{"formula": "transition state for the gas-phase silylation reaction MoF5 + SiHCl3 → Mo(SiCl3)F4 + HF", "case": "doublet-state reaction", "xc": "ωB97X-V", "r(Mo–F) for the bond being broken [angstrom]": 2.13, "Mayer bond index of the breaking Mo···F bond": 0.45, "r(H–Si) for the bond being broken [angstrom]": 1.78, "Mayer bond index of the breaking H···Si bond": 0.33, "Mo-Si distance (forming bond) [angstrom]": 2.83, "Mayer bond order (MBO) of the Mo–Si bond being formed": 0.57}
{"formula": "gas-phase ligand-exchange TS for MoO2F2 + TiCl4 → MoO2ClF + TiCl3F", "case": "step 2 of 2 on the singlet surface", "xc": "ωB97X-D3(BJ)", "d(Mo–F) for the bond broken by the reaction [angstrom]": 2.11, "Mayer bond order of the Mo–F bond broken in the reaction": 0.30, "d(Ti–Cl) for the bond broken by the reaction [angstrom]": 2.46, "Mayer bond order of the Ti–Cl bond broken in the reaction": 0.56, "Mo–Cl separation for the bond created by the reaction [angstrom]": 2.45, "Mayer bond order of the Mo–Cl bond formed in the reaction": 0.61}
{"formula": "pre-reaction adduct in the vapor-phase ligand substitution MoF5 + SiH3N(CH3)2 → Mo(N(CH3)2)F4 + SiH3F", "case": "in the doublet electronic state", "xc": "ωB97X-D3(BJ)", "d(Mo–F) for the bond broken by the reaction [angstrom]": 1.84, "Mayer bond order of the Mo–F bond broken in the reaction": 0.89, "d(Si–N) for the bond broken by the reaction [angstrom]": 1.80, "Mayer bond order of the Si–N bond broken in the reaction": 0.85, "Mo–N separation for the bond created by the reaction [angstrom]": 2.26, "Mayer bond order of the Mo–N bond formed in the reaction": 0.46}